First-principles data

Task: estimate the HSE06 result for BaO8P2Pt in C2/m, no. 12.
Answer: computed direct band gap 3.73 eV, computed SOC-corrected band gap 3.53 eV and computed minimum vertical band gap in the presence of SOC 3.75 eV

Q: What does r2SCAN+rVV10 give for SY2 in P-3m1, no. 164?
A: The ΔH_f is -1.5 eV/atom.

Task: estimate the r2SCAN result for Ca2Cu2O5 in Pna2_1, no. 33.
Answer: rigidity modulus 37.2 GPa, modulus of elasticity in tension 94.9 GPa, Poisson's ratio σ 0.27, density 4.12 g/cc, bulk modulus B 64.9 GPa and universal anisotropic index 1.1

Task: estimate the r2SCAN result for Sr2PdAl3 in R-3m.
Answer: distance between nearest aluminum atoms 2.85 Å, Pd–Al nearest-neighbor distance 2.89 Å and Sr–Pd nearest-neighbor distance 3.35 Å

Q: What does r2SCAN + spin-orbit coupling give for Cs2GeS2Te in C2/m, no. 12?
A: The SOC-induced valence-band spin splitting is 0.00 meV, the k-linear spin-splitting coefficient of the valence band is 0.00 eV Å, the CB spin splitting is 0.00 meV and the linear spin-splitting coefficient of the conduction band is 0.00 eV Å.

Task: estimate the r2SCAN result for In3Sc2 in Fdd2, no. 43.
Answer: bare intraband plasma frequency ħω_p 3.08 eV, minimum Drude plasma frequency over polarization directions 2.60 eV, energy of the lowest plasmon mode 12.52 eV, −ε′/ε″ (633 nm) 0.07, solar absorptivity of the opaque material 42 % and light transmittance τ_v of a 10 nm layer 27 %

Task: estimate the r2SCAN result for Cr3Fe2Si2 in R3m, no. 160.
Answer: CIELAB lightness 80, CIELAB a* 0.00, b* 1 and CIELAB chroma C* 1

Task: estimate the r2SCAN result for O5TeW in Cc, no. 9.
Answer: V_zz at the W nucleus -27.9 ×10²¹ V/m², W-site field-gradient asymmetry parameter 0.48, V_zz at the Te nucleus -45.4 ×10²¹ V/m² and Te-site field-gradient asymmetry parameter 0.27